Computed values

1. H2 on the (0001) surface of ruthenium precovered with 11.8 fluorine atoms per nm², simulation cell of 1.02 nm² in the surface plane: RPBE//rev-vdW-DF2 (remark: the same calculation in rev-vdW-DF2 missed its lab check on clean surfaces) adsorption energy (negative values indicate binding) 0.01 eV
2. gaseous LiBr, name: lithium bromide: binary-encounter-Bethe (BEB) theory on G0W0 levels//ωB97X-D3(BJ) (remark: not checked against measurements) total EI cross section (70 eV) 7.40 Å², total EI cross section (100 eV) 6.66 Å², total EI cross section (200 eV) 4.76 Å², total EI cross section (500 eV) 2.58 Å², total EI cross section (1000 eV) 1.52 Å²
3. wurtzite GaN [P6_3mc], Ag(Ga) defect, charge -1, spin 1/2, about C3v symmetry, nucleus: N with 4 Ga at 1.96 Å, 5.35 Å from the atom with the most spin: hybrid DFT (HSE06) ¹⁴N isotropic hyperfine coupling constant 4.89 MHz, axial part b of the ¹⁴N hyperfine interaction (A∥ = a_iso + 2b) 0.44 MHz, ¹⁴N quadrupole coupling constant e²qQ/h 0.11 MHz, nuclear quadrupole coupling asymmetry η 0.00, net spin within the atom's Voronoi cell 0.010 electrons, spin-up minus spin-down s occupation in the atom's PAW sphere 0.002 electrons
4. w-AlN, P(N) defect, spin magnetic moments of 0 and 1 μB in charge states +2 and +1, respectively, metastable in charge state +2: DFT (r2SCAN) (remark: one charge would lose its carrier to a band; from an extrapolated curve; such values missed their lab check) Franck–Condon relaxation energy in charge state +2 after a vertical transition from charge state +1 0.61 eV
5. gaseous Mg(iPr-amd), name: (N,N'-diisopropylacetamidinato)magnesium: binary-encounter-Bethe (BEB) theory on G0W0 levels//ωB97X-D3(BJ) (remark: not checked against measurements) total EI cross section (8 eV) 0.833 Å², total EI cross section (10 eV) 1.90 Å², total EI cross section (12 eV) 3.16 Å², total EI cross section (15 eV) 6.33 Å², total EI cross section (20 eV) 13.0 Å², total EI cross section (30 eV) 22.4 Å²
6. the gas-phase dissociative electron attachment e⁻ + GaMePh → GaPh⁻ + CH3: CCSD(T)//ωB97X-D3(BJ) (remark: not checked against measurements) thermochemical onset at 0 K 1.16 eV
7. hexagonal Al3Ir [P6_3/mmc], (0001) surface plane, stepped Na3As-type slab (15.5 Å thick, 8.53 × 8.53 Å cell, 60° between cell vectors), one of its two surfaces, Al at 0.84 Å depth below the top atom: DFT (r2SCAN) (remark: r2SCAN probably overstates the clean faces' magnetism; may depend on the slab's thickness) partial charge from Bader analysis 1.85 e, nearest Al–Ir separation 2.497 Å
8. α-cristobalite SiO2(101) with 4.9 single silanols per nm², band of the torsion of OH bonded to Si (one mode per cell) at the reacting site after the step O-SiMe3* + HfCl4 → O-HfCl3* + SiMe3Cl (earlier: SiMe3(NMe2) binds at O-H and loses NMe2 as HNMe2), 1.6 nm² cell: DFT (PBEsol) (remark: not checked against measurements; the product may have lower forms; rough, from few k-points) I_IR per cell (in-plane, x + y) 110 km/mol
9. reaction NiCp(NO)* → Ni(cyclo[CCHCHCHCH])(NO)* + H* on Ni/Si-terminated NiSi(010) (axes b < a < c): optB88-vdW//rev-vdW-DF2 (remark: the same calculation in rev-vdW-DF2 missed its lab check) energy barrier for the surface reaction from the adsorbed initial state 1.45 eV, transition-state energy referenced to the vapor-phase reactant -1.48 eV
10. gaseous Mo(NtBu)2(NH2), name: amidobis(tert-butylimido)molybdenum: G0W0@ωB97X-D3(BJ)//ωB97X-D3(BJ) (remark: not checked against measurements) binding energy of occupied level 1 counted down from the HOMO, degenerate levels counted once 7.3 eV, binding energy of occupied level 2 counted down from the HOMO, degenerate levels counted once 8.7 eV, binding energy of occupied level 3 counted down from the HOMO, degenerate levels counted once 9.0 eV, binding energy of occupied level 4 counted down from the HOMO, degenerate levels counted once 9.9 eV, binding energy of occupied level 5 counted down from the HOMO, degenerate levels counted once 10.1 eV, binding energy of occupied level 6 counted down from the HOMO, degenerate levels counted once 10.3 eV
11. amorphous Si3N4 slab with 4.3 F/nm² and 4.3 NH/nm² on its surface, C atom (bonded to 3 H and Ga; one of 3 alike) of intact adsorbed GaMe3, adsorbate coverage of 0.86 per nm²: PBEsol ΔSCF on r²SCAN+rVV10 geometries (remark: not checked against measurements; one small patch, and a learned potential made the glass; the surface is metastable, as it has a lower form) chemical shift ΔE_b of the C 1s core level relative to C with 3 H and one Ga as bonded neighbours in an isolated Ga(CH3)3 molecule -1.67 eV
12. Ge4SeS3 [P-1], Sb on Ge's site, an ordered alloy, on the 2i site with 3 S neighbours at a mean 2.44 Å: DD-RSH-CAM (remark: this method missed its lab check) trap level E_t − E_v (+1/−1) 1.19 eV, trap depth E_c − E_t (+1/−1) 0.38 eV
13. the reaction HF* → F* + H* on Al/Ru-terminated RuAl(110): rev-vdW-DF2 (remark: not checked against measurements) Δ_rE for separately adsorbed species -1.26 eV
14. Ir [Fm-3m], Mn-N pair (Mn on Ir's site and interstitial N), 108-site supercell: RPBE on rescaled r²SCAN geometries (remark: not checked against measurements; the functionals find different magnetic states) E_bind for the most energetically favourable geometry found (positive if bound) 0.609 eV
15. the reaction AlCpCl2* → AlCl2* + (Cp)* on Al/Cu-terminated η2-CuAl(001) (axes b < c < a): optB88-vdW//rev-vdW-DF2 (remark: the same calculation in rev-vdW-DF2 missed its lab check) energy barrier for the surface reaction from the adsorbed initial state 0.70 eV, transition-state energy referenced to the vapor-phase reactant -1.70 eV
16. cubic TaC [Fm-3m], Ir(Ta) defect: optB86b-vdW on r²SCAN geometries (remark: not checked against measurements) defect formation energy of dissolved Ir, chemical potentials fixed by bulk Ir and bulk Ta 4.34 eV
17. the gas-phase dissociative ionization e⁻ + BMe2(CH2SiMe3) → BMe(CH2SiMe3)⁺ + CH3 + 2 e⁻: PBE0-D3(BJ)//ωB97X-D3(BJ) (remark: not checked against measurements) thermochemical onset at 0 K 9.75 eV
18. Ag [Fm-3m], Cr migration by the vacancy mechanism, path: the lowest for long-range travel, on Ag's site, paired with a vacancy of Ag: DFT (PBEsol) (remark: a rival form or path lies close; this method missed its lab check) migration energy E_m at ΔV/V_0 = -1.5% (hydrostatic) 0.842 eV, migration energy E_m at ΔV/V_0 = +1.5% (hydrostatic) 0.779 eV, E_m at -2% biaxial (111) in-plane strain, most favourable orientation 0.846 eV, E_m at +2% biaxial (111) in-plane strain, most favourable orientation 0.726 eV, activation energy for migration in the most favorable orientation, uniaxially stressed along [100] to -1% strain 0.785 eV, activation energy for migration in the most favorable orientation, uniaxially stressed along [100] to +1% strain 0.753 eV
19. Ce_Mg-doped MgZnO2 (Pmc21) at 12.5% site fraction, 2.6×10²¹ Ce/cm³, ordered alloy, periodically repeated neutral dopants, lattice constants fixed at the undoped r2SCAN values, no SOC: LAK on r²SCAN geometries (remark: not checked against measurements; the mass is rough, as the band is strongly mixed) zone-folding-corrected Fermi velocity ratio v_F(doped)/v_F(undoped band) 0.83
20. m-HfO2, Sc(Hf)–Si(Hf) complex, charge 0, spin 1/2, about C1 symmetry, nucleus: Hf with 7 O at 2.02 to 2.33 Å, 3.54 Å from the atom with the most spin: hybrid DFT (HSE06) (remark: a lower, rearranged state exists; the isotropic part lacks core polarization) smallest-magnitude principal value of the ¹⁷⁷Hf hyperfine tensor -7.94 MHz, principal component of A(¹⁷⁷Hf) with the second-largest magnitude -9.76 MHz, hafnium-177 hyperfine interaction tensor eigenvalue farthest from zero -10.3 MHz
21. hydroxylated wurtzite ZnO(0001) (5.6 bridging OH/nm²), surface O atom (bonded to H and Zn, and to Sn of the adsorbate; donating an H bond to O; 0.6 Å above the adsorbate-free surface's top heavy atom) beside the adsorbed product of the step O-H* + SnBr4 → O-SnBr3* + HBr, adsorbate coverage of 0.92 per nm²: r²SCAN on r²SCAN+rVV10 geometries (remark: the slab has an unscreened polarization field; the product may have lower forms) ground-state QTAIM charge of O -1.30 e, Q_Bader of O (final state, incl. core-hole charge) -0.83 e
22. O vacancy with 2 N in place of 2 O beside it near the interface of monoclinic HfO2(001) on amorphous SiO2, 0.2 Å inside the m-HfO2 layer, measured from interface 1: HISS (remark: one site in one model; shallow levels aren't counted; involves a charge at which two N have bonded as N2 or its anion; the defect moves or rebonds away from this site; includes a wider rearrangement of the stack; its depth differs with its charge) equilibrium defect charge state for E_F at the monoclinic HfO2 VBM 6 e, stable charge with the Fermi level at the CBM of monoclinic HfO2 -2 e
23. ZrSiO4 [I41/amd], La on Zr's site next to a vacancy of O, in its lowest form at each charge: hybrid DFT (HSE06) (remark: not checked against measurements) trap level E_t − E_v (+1/−1) 3.69 eV, pressure coefficient of ε(+1/-1) − E_V -6 meV/GPa, shift per unit pressure of the (+1/-1) trap depth measured from the conduction band edge, E_C − E_T 33 meV/GPa
24. hexagonal NbSi2 [P6_222], free-standing (0001) slab, 1.32 nm thick,, number of atomic layers N = 6: RPBE on rescaled r²SCAN geometries Fermi-level DOS per atom 0.740 states/(eV atom)
25. aqueous cleavage of the Si-Si bond of SiF2-Si on an edge of a ten-atom silicon cage capped with H, as on a (100) face (a cluster model of silicon), by OH⁻ with N(CH3)4⁺, associative mechanism, 3 additional explicit waters, preformed etchant complex at 1 mol/L: ωB97M-V/SMD//B3LYP-D4 (remark: this method missed its lab check) electronic complexation energy (reactant complex minus separated reactants) -33.8 kJ mol⁻¹, first-intermediate (adduct) electronic energy relative to the free reactants -141.2 kJ mol⁻¹, relative electronic energy of TS2 (Si–Si scission, separated reactants = 0) -118.8 kJ mol⁻¹, ΔE_el(separated reactants → IM2, bond broken and new group on the central atom) -119.4 kJ mol⁻¹, TS3 electronic energy (H transfer, vs. free reactants) -106.2 kJ mol⁻¹, electronic energy of the exit-channel complex relative to the separated-reactant asymptote -234.1 kJ mol⁻¹
26. amorphous InZnO_x (In/Zn = 5/1), In atom (bonded to 5 O; 3.56 Å from the defect) at interstitial H (charge -1; as a hydroxyl; nearest metals Zn at 2.5 Å, Zn at 2.6 Å, In at 2.7 Å, In at 2.7 Å and In at 2.8 Å): DFT (r2SCAN) (remark: such values missed their lab check, which had only other elements; a learned potential made the glass; it may ionize in a larger cell; metals trap two of the electrons, and in HSE06 such forms are almost never as stable as charge +1) QCC C_Q for In-115 135 MHz, asymmetry parameter of the nuclear quadrupole interaction 0.16
27. 2H-MoS2 [P63/mmc], N on S's site next to W on Mo's site, 2H polytype, at the measured lattice, charge 0, Cs symmetry, local vibrational mode: the 2nd highest of 3: DFT (r2SCAN) proportion of the vibrational mode's kinetic energy localised on the nitrogen of the defect 0.91, mode KE fraction on one Mo at 2.02 Å from defect N (higher of 2 values) 0.03, kinetic energy fraction of the mode localized on the smaller contributor of the 2 Mo neighbors at 2.02 Å from the defect N 0.02, tilt of the defect N atom's oscillation direction away from the c-axis 61 deg
28. amorphous In-Ga oxide (In:Ga = 2:1), metal with a share of the trapped electrons at an O vacancy holding one H (charge -1; with two electrons trapped on metals): LAK on r²SCAN geometries (remark: such values missed their lab check, which had only other elements; a learned potential made the glass; most sites may ionize in a larger cell; some sites aren't minima in HSE06; some sites include a lasting rearrangement of the glass; most sites are probably less stable than at charge +1) mean magnitude of the ¹¹⁵In quadrupolar coupling constant C_Q over 26 sites where that atom is In 275 MHz, ¹¹⁵In quadrupole coupling e²qQ/h (C_Q), smallest magnitude among 26 sites occupied by In 98 MHz, ¹¹⁵In C_Q magnitude (max. of 26 In sites) 446 MHz, 1σ scatter of absolute ¹¹⁵In C_Q values over 26 sites occupied by In 105 MHz, ¹¹⁵In C_Q magnitude (mean of the 3 sites with 3 O neighbors) 331 MHz, ⟨abs(C_Q)⟩ of ¹¹⁵In over 3 sites bonded to 3 O and 1 H 387 MHz
29. a-InGaZnO (In:Ga:Zn = 2:3:1), O atom (bonded to 2 Ga and 1 Zn; 3.03 Å from the defect) at interstitial H (charge +1; as a hydroxyl; nearest metals Ga at 2.3 Å, Ga at 2.5 Å, Ga at 2.5 Å, Ga at 2.9 Å and Zn at 3.0 Å): DFT (r2SCAN) (remark: not checked against measurements; a learned potential made the glass; includes a lasting rearrangement of the glass; without the cell's charged background, about 0.2 eV higher per unit of positive charge; with the core hole its sign may differ) initial-state O 1s core-level shift (CLS) from the mean O binding energy in the defect-free film 0.36 eV, ΔE_B(O 1s, initial state) with respect to the same site in the defect-free cell 0.26 eV
30. β-Ga2O3 [C2/m], Li on Ga's site, charge -1, spin 1/2, on the Ga site with 4 O at a mean 1.84 Å, about Cs symmetry, nucleus: Ga with 6 O at 1.84 to 2.13 Å, 4.3 Å from the atom with the most spin, mean of 2 alike: DD-PBE0 on HSE06 geometries e²qQ/h for ⁶⁹Ga -25.9 MHz, net spin within the atom's Voronoi cell 0.000 electrons
31. monoclinic ZrO2, Ge(Zr)–Ge(Zr) complex, charge +1, spin 1/2, about Ci symmetry, nucleus: O with 3 Zr at 2.09 to 2.19 Å, 2.5 Å from the atom with the most spin, mean of 2 alike: hybrid DFT (HSE06) isotropic ¹⁷O hyperfine constant A_iso -5.05 MHz, anisotropic ¹⁷O hyperfine coupling constant b (A∥ = a + 2b) -2.79 MHz, oxygen-17 quadrupole coupling constant (QCC) -1.23 MHz, nuclear quadrupole coupling asymmetry η 0.31, net spin within the atom's Voronoi cell 0.014 electrons, spin-up minus spin-down s occupation in the atom's PAW sphere 0.001 electrons
32. Mg-substituted GaAlAs2 (P-4m2, 12.5% of the Ga sublattice, dopant concentration 1.4×10²¹ cm⁻³), ordered alloy, periodically repeated neutral dopants, lattice constants fixed at the undoped r2SCAN values, no SOC: TASK on r²SCAN geometries (remark: the same calculation in HSE06 missed its lab check) computed band-gap change ΔE_g for jellium hole doping of the pure host to the same carrier concentration 0.029 eV, optical mass of the pristine host at the same hole density with compensating jellium 0.507 mₑ, unscreened plasma energy of the undoped host at the same hole concentration with a jellium background 1.93 eV